Simulation summary

InZrAg in P63/mmc was studied in WC, where its density of states within about 0.2 eV of the Fermi level equals 0.774 states/eV per atom.
Within hybrid DFT (HSE06), SnReS4 in Cm is found to have a density of states within about 0.2 eV of the Fermi level of 0.112 states/eV per atom.
Within WC, W5Pt in Cmmm is found to have a density of states within about 0.2 eV of the Fermi level of 0.878 states/eV per atom.
Zr2TaMo3 in P2/m was studied in MS-PBEl, where its density of states within about 0.2 eV of the Fermi level equals 1.050 states/eV per atom.
Within TM, cubic TiAl3 is found to have a density of states within about 0.2 eV of the Fermi level of 0.579 states/eV per atom and a mean Fermi velocity of 5.222 10⁵ m/s.
Within DFT-LDA, LaAu2Ga2 in I4/mmm is found to have a density of states within about 0.2 eV of the Fermi level of 0.532 states/eV per atom.
Ti2HfSn in Cmcm (using the Ti2TaSn cell parameters) was studied in r²SCAN+SOC, where its density of states within about 0.2 eV of the Fermi level equals 0.586 states/eV per atom.
Hf3SSe3Te2 in P3m1 was studied in DFT-LDA, where its density of states within about 0.2 eV of the Fermi level equals 0.249 states/eV per atom.